{"formula": "BeSiO3", "sg": "Aem2", "xc": "r2SCAN, from the elastic constants", "polycrystalline P-wave velocity V_P [km/s]": 8.24, "polycrystalline transverse sound velocity [km/s]": 5.04, "Debye characteristic temperature from elastic data [K]": 750}
{"formula": "Be2PoTe", "sg": "P-4m2", "xc": "r2SCAN+rVV10, from the elastic constants", "polycrystalline P-wave velocity V_P [km/s]": 4.17, "polycrystalline transverse sound velocity [km/s]": 2.49, "Debye characteristic temperature from elastic data [K]": 284}